First-principles data

r2SCAN ΔSCF on r2SCAN+rVV10 geometries predicts that a surface O atom (bonded to H and 2 Hf; 0.2 Å below the adsorbate-free surface's top heavy atom) beside reacted HCl (split into Cl (on Hf) and H (on O)) on fluorinated monoclinic HfO2(001), with 7.6 bridging F per nm² (coverage 0.95 per nm²) (remark: its lab check passed, but had no case like this; one of several forms of this termination; the surface is metastable, as it has a lower form; other products may be lower) has an O 1s BE (vs. E_vac of the adsorbate-free surface, one-point calibration to experiment) of 537.93 eV, a XPS chemical shift of O 1s from the substrate component of 1.49 eV, an initial-state component of the O 1s binding energy shift with respect to the substrate line of 0.41 eV and a final-state (screening) contribution to the O 1s binding energy shift from the substrate line of 1.08 eV.

PBEsol ΔSCF on r2SCAN+rVV10 geometries gives a surface O atom (bonded to 2 Al; accepting an H bond from N; 2.4 Å below the adsorbate-free surface's top heavy atom) beside reacted Mo(NtBu)2(NMe2)2 (turned into C12H31MoN4 (with H from the slab, on O)) on amorphous Al2O3 with 7.2 OH per nm² (coverage 0.45 per nm²) (remark: its lab check passed, but had no case like this; one small patch, and a learned potential made the glass; the surface is metastable, as it has a lower form; other products may be lower) an O 1s BE (vs. E_vac of the adsorbate-free surface, one-point calibration to experiment) of 535.44 eV and a XPS chemical shift of O 1s from the substrate component of -0.60 eV.

PBEsol ΔSCF on r2SCAN+rVV10 geometries predicts that an O atom (in O3; bonded to 2 O) of reacted O3 (turned into ClO3 (with Cl from the slab, on Si)) on α-cristobalite SiO₂(101) slab with a surface Cl density of 4.9 atoms/nm² (coverage 0.61 per nm²) (remark: its lab check passed, but had no case like this; other products may be lower; less sure, as electrons probably drifted into a level that the hole pulls down) has an O 1s BE (vs. E_vac of the adsorbate-free surface, one-point calibration to experiment) of 541.67 eV and a XPS chemical shift of O 1s from the substrate component of 3.27 eV.

PBEsol ΔSCF on r2SCAN+rVV10 geometries gives a surface O atom (bonded to 3 Zr, and to Mg of the adsorbate; 0.8 Å below the adsorbate-free surface's top heavy atom) beside intact adsorbed MgCp2 on hydroxylated (1̄11) face of monoclinic-phase ZrO₂ bearing 4.5 bridging OH groups per square nanometer (coverage 0.75 per nm²) (remark: its lab check passed, but had no case like this; partly dissociated, with a bond stretched by over 18%; a bond of the surface opens) an O 1s BE (vs. E_vac of the adsorbate-free surface, one-point calibration to experiment) of 534.59 eV and a XPS chemical shift of O 1s from the substrate component of -0.24 eV.